At the r2SCAN level, trigonal CeRhPt$_{2}$ intermetallic in P$\bar{3}$m1, No. 164 shows a B$_{0}$ of 188 GPa. According to r2SCAN+U, monoclinic KBaCo$_{2}$O$_{4}$ (potassium barium cobalt oxide) in P2$_{1}$, No. 4 has a calculated minimum direct energy gap of 1.61 eV. At the r2SCAN+U level, tetragonal NaMnCrF$_{6}$ (sodium manganese chromium fluoride) in P4$_{2}$nm, No. 102 shows an E$_{f}$ of -3.04 eV per atom. At the r2SCAN level, tetragonal KBa$_{2}$Te$_{2}$ (potassium barium telluride) in P4/nmm, No. 129 shows a calculated density of 3.67 g/cc, an E$_{compound}$ − E$_{competing}$ phases of 53 meV/atom, a cohesive energy per atom of 3.54 eV per atom and a Fermi-level density of states of 0.40 per eV per atom.